First-principles data

Crystal  Symmetry  Case  Functional  E_form [eV atom⁻¹]  observed
tetragonal VBO₄  #82  -  DFT (PBE)  -2.35  -
PaOs4B4  P42/n  -  r2SCAN meta-GGA  -0.41  -
orthorhombic manganese(III) oxide  #43  -  r²SCAN+rVV10  -2.07  Mn2O3 (phase not stated): formation enthalpy -971 kJ/mol, or -2.01 eV/atom (298 K)
orthorhombic MgBe₂Se₃  #36  -  r²SCAN+rVV10  -1.05  -
trigonal GeAs₄Se  #156  -  r²SCAN+rVV10  -0.07  -
KB2H7  Cm  no spin  DFT (PBE)  -0.24  -
LiScS2  I-42d  -  HSE06 hybrid DFT  -1.77  -
Na2Li2P2S6  C2/m  -  r2SCAN meta-GGA  -1.00  -
orthorhombic W₃FeB₄  #25  -  r2SCAN meta-GGA  -0.33  -
tetragonal Li₂CdSnS₄  #82  -  HSEsol  -0.96  -
cubic antiperovskite Sr3SiO  Pm-3m  no spin  r2SCAN meta-GGA  -1.47  -
trigonal lutetium tellurate  #150  -  r2SCAN meta-GGA  -2.75  -
monoclinic KGd₅S₆  #12  -  r2SCAN meta-GGA  -2.18  -
monoclinic (NS₂Cl₂)(BCl₄)  #8  -  r²SCAN+D4  -0.52  -
cubic Rb₃TaTe₄  #217  -  r2SCAN meta-GGA  -0.97  -
double perovskite Ba₂ScTaO₆  -  -  DFT (PBE)  -3.19  -